DFT results

GGA-PBE gives a substitutional Au impurity at the Ag site in MgAg [P4/mmm] (+1.5% (001) epitaxial strain, dopant fraction 1/16) a lattice constant a of 3.383 Å, a lattice constant c of 3.271 Å, a mean distance from the doped site to its 14 nearest neighbours of 3.084 Å and a change in volume per atom of -0.203 %.
GGA-PBE gives CoNiSi4 [P4/mmm] a lattice constant a of 3.812 Å, a lattice constant c of 5.367 Å, a density of 4.896 g/cm³, a mean distance to the nearest neighbour of 2.322 Å and a shortest distance between two atoms of 2.318 Å.
rVV10 gives P substituting for Se in WMo3Se2Te6 [Imm2] (1 in 4) a lattice constant a of 3.546 Å, a lattice constant b of 27.88 Å, a lattice constant c of 6.119 Å, a mean distance from the doped site to its 3 nearest neighbours of 2.434 Å and a change in volume per atom of -0.705 %.
GGA-PBE predicts that MgSnN2 [P3m1] has a lattice constant a of 3.454 Å, a lattice constant c of 5.598 Å, a density of 4.911 g/cm³, a mean distance to the nearest neighbour of 2.065 Å and a mean distance from Sn to its nearest neighbour of 2.011 Å.
GGA-PBEsol predicts that SmScIr4 [F-43m] has a lattice constant a of 7.439 Å.
PBE+D3(BJ) predicts that Cl substituting for S (site 2 of 3) in Hf4S7Se [P3m1] (1 in 21) has a lattice constant a of 7.218 Å, a lattice constant c of 5.859 Å, a mean distance from the doped site to its 3 nearest neighbours of 2.680 Å and a change in volume per atom of 0.014 %.
GGA-PBEsol predicts that Sn substituting for In in CuAu-I ordered InGaAs2 [P-4m2] (12.5% Sn) has a lattice constant a of 4.165 Å, a lattice constant c of 5.910 Å, a mean distance from the doped site to its 4 nearest neighbours of 2.635 Å and a change in volume per atom of 0.954 %.
r²SCAN predicts that a substitutional P impurity at the C site in Hf4C3N [Pm-3m] (1 out of 12) has a lattice constant a of 4.645 Å, a mean distance from the doped site to its 6 nearest neighbours of 2.442 Å and a change in volume per atom of 2.715 %.
r²SCAN predicts that a substitutional In impurity at the Ga site (site 3 of 5) in Ga5PAs4 [Cm] (1 out of 15) has a lattice constant a of 13.25 Å, a lattice constant b of 3.996 Å, a lattice constant c of 9.791 Å, a mean distance from the doped site to its 4 nearest neighbours of 2.593 Å and a change in volume per atom of 1.552 %.
GGA-PBE gives a substitutional Sb impurity at the Se site (site 2 of 2) in SnSSe [C2] (1 out of 8) a lattice constant a of 13.27 Å, a lattice constant b of 7.563 Å, a lattice constant c of 7.736 Å, a mean distance from the doped site to its 3 nearest neighbours of 2.982 Å and a change in volume per atom of 0.477 %.
GGA-PBE gives a substitutional La impurity at the Ba site in KBa4Sb3O [Fmmm] (1 out of 16) a lattice constant a of 12.64 Å, a lattice constant b of 12.63 Å, a lattice constant c of 16.50 Å, a mean distance from the doped site to its nearest neighbour of 2.162 Å and a change in volume per atom of -1.357 %.
GGA-PBE predicts that In6P3AsSb2 [P3m1] has a lattice constant a of 4.396 Å and a lattice constant c of 21.64 Å.
rev-vdW-DF2 predicts that Ge2Si [I4/mmm] has a lattice constant a of 3.257 Å, a lattice constant c of 10.50 Å, a density of 5.165 g/cm³, a mean distance to the nearest neighbour of 2.724 Å and a mean spacing of the layers of 5.252 Å.
GGA-PBE gives O substituting for N in MoN [P63/mmc] (6.25% O) a lattice constant a of 2.862 Å, a lattice constant c of 11.44 Å, a mean distance from the doped site to its 6 nearest neighbours of 2.241 Å and a change in volume per atom of 0.420 %.
GGA-PBEsol predicts that a substitutional Pb impurity at the Ga site (site 2 of 2) in InGa2As3 [Cm] (+0.8% equibiaxial strain in (10-10) ∥ cubic {211}, replacing 1 in every 8) has a lattice constant a of 7.227 Å, a lattice constant b of 4.137 Å, a lattice constant c of 10.17 Å, a mean distance from the doped site to its 4 nearest neighbours of 2.723 Å and a change in volume per atom of 2.314 %.
GGA-PBE gives Fe4PtNi3 [Cmmm] a lattice constant a of 5.135 Å, a lattice constant b of 7.302 Å and a lattice constant c of 5.147 Å.
GGA-PBE gives Cd4Se3S [P-43m] a lattice constant a of 6.136 Å.
r²SCAN predicts that ScInN2 [P3m1] has a lattice constant a of 3.546 Å and a lattice constant c of 5.485 Å.
GGA-PBE predicts that Pb substituting for Li in LiTiO2 [I41/amd] (12.5% Pb) has a lattice constant a of 4.189 Å, a lattice constant c of 8.744 Å, a mean distance from the doped site to its 6 nearest neighbours of 2.354 Å and a change in volume per atom of 8.901 %.
GGA-PBEsol predicts that HfSnO4 [Cmmm] (under +3% of biaxial strain in the (001) plane ({001} on the underlying tetragonal axes)) has a lattice constant a of 6.977 Å, a lattice constant b of 7.029 Å and a lattice constant c of 3.148 Å.
r²SCAN gives B2SbAs [R3m] a lattice constant a of 3.560 Å and a lattice constant c of 34.88 Å.
GGA-PBE gives PtPdSi2 [Pmc21] a lattice constant a of 3.568 Å, a lattice constant b of 6.066 Å, a lattice constant c of 5.618 Å, a density of 9.767 g/cm³, a mean distance to the nearest neighbour of 2.445 Å and a shortest distance between two atoms of 2.424 Å.
rev-vdW-DF2 predicts that a substitutional Sb impurity at the Se site (site 2 of 5) in Se5S [P1] (dopant: Sb, 10%) (remark: doubtful) has a lattice constant a of 4.079 Å.
GGA-PBEsol gives Fe substituting for Ga (next to 2 As and 2 P) in Ga2Al2As3P [Pm] (1 in 8) a lattice constant a of 6.508 Å, a lattice constant b of 3.958 Å, a lattice constant c of 6.843 Å, a mean distance from the doped site to its 4 nearest neighbours of 2.361 Å and a change in volume per atom of -0.485 %.